Computed values

formula & space group & case & functional & result \\
\hline
zinc-blende BP & F-43m & - & G0W0 from r2SCAN, before the exciton & calculated QP gap E_g (G₀W₀, no e–h interaction) 2.14 eV \\
PdAs2(110) surface & Pa-3 & - & r2SCAN+rVV10 & work function 4.82 eV \\
montroydite (HgO) & Pnma & - & r²SCAN & shear modulus 14 GPa; Young's modulus E 37 GPa \\
Ba3MoO6(11-1) surface & P2_1/c & - & r²SCAN & γ_surf 0.62 J/m2 \\
Cd2MnTe3 & P3m1 & transition: Néel & HSE06 fit to orders & θ_CW (HSE06, fit to magnetic configurations) -180 K \\
AlI3(010) surface & C2/m & - & r²SCAN & γ_surf 0.03 J/m2 \\
YNi2In & Pmma & - & revTPSS & net spin moment 0.00 Bohr magnetons per atom \\
Hf5Te4 & I4/m & - & r²SCAN & net spin moment 0.00 Bohr magnetons per atom \\
PaCl5 & C2/c & (20-1) surface & r2SCAN+rVV10 & γ_surf 0.13 J/m2 \\
Fe5Ge & P4/mmm & - & r²SCAN & net spin moment 2.16 Bohr magnetons per atom \\
TiMoAs2 & Pmc2_1 & - & r²SCAN & mean atomic volume 16.7 Å³/atom \\
RbLiS & P4/nmm & - & r²SCAN & bulk modulus B 27 GPa \\